Formula  System  Functional  Remark  s contribution to the local spin moment in the PAW sphere [electrons]
amorphous InGaZnO4  H atom (neighbours Zn at 1.71 Å (which has 3 O), Zn at 1.76 Å (3 O); nearest O at 2.82 and 2.90 Å) at an O vacancy holding one H (charge 0; as H on metal; the missing O was bonded to 1 Ga and 2 Zn; nearest metals Ga at 1.9 Å, Zn at 1.9 Å, Zn at 2.2 Å, Zn at 3.4 Å and Ga at 3.8 Å)  LAK on r²SCAN geometries  a learned potential made the glass; it may ionize in a larger cell; this form is never the stable one in HSE06  0.026